Calculated properties

With r²SCAN, we obtain for the V(O)-Ag(Zn) complex in wurtzite ZnO (space group No. 186) (charge-state-specific ground-state geometry) (remark: not checked against measurements) an algebraically smallest eigenvalue of Pij, the elastic dipole tensor, in the +1 charge state with EF at the valence-band edge (positive if the crystal expands) of 6.7 eV, a median eigenvalue of Pij for q = +1 and EF = Ev (positive = lattice expansion) of 9.1 eV and a largest eigenvalue of the defect force-dipole tensor at charge +1, with the Fermi level at the valence band edge (positive when the defect expands the lattice) of 9.5 eV. Calculations on N on O's site next to Zr on Hf's site in monoclinic HfO2 (space group P21/c) (charge +2, spin 1/2, on the O site with 3 Hf at a mean 2.08 Å, about C1 symmetry, nucleus: N with 1 O at 1.38 Å, 1 Zr at 2.15 Å and 1 Hf at 2.24 Å, part of the defect and with the most spin) with r2SCAN on HSE06 geometries (remark: in a test radical the isotropic part was over 25% off the all-electron value) yield an isotropic part of the nitrogen-14 hyperfine tensor of 58.8 MHz and a nitrogen-14 anisotropic hyperfine parameter (A∥ − a)/2 of 40.3 MHz. Calculations on Mn(B) in c-BN (charge -1, spin 5/2, about Td symmetry, nucleus: N with 4 B at 1.54 to 1.57 Å, 3.99 Å from the atom with the most spin, mean of 12 alike) with HSE yield an isotropic part of the nitrogen-14 hyperfine tensor of 0.88 MHz, a nitrogen-14 anisotropic hyperfine parameter (A∥ − a)/2 of 0.15 MHz, a ¹⁴N quadrupole coupling constant e²qQ/h of -0.54 MHz, an electric field gradient asymmetry parameter of 0.02, a local spin population from Voronoi analysis of 0.007 electrons and a s-orbital spin population in the atom's PAW sphere of 0.001 electrons. Calculations on Cr at the Cu/TiN coincidence phase boundary with (111) planes facing each other and N-terminated TiN (interfacial solute density of one atom per 0.66 nm², 4:3 surface cells in coincidence at 30°, TiN side strained by -2.4% and -2.4%) with r²SCAN (remark: not checked against measurements; an idealized interface, with no sites tried inside the TiN; the two sides sheared, so it depends on the coverage) yield a segregation energy at the most stable site, relative to a substitutional site in bulk Cu (negative = favorable segregation) of -1.14 eV.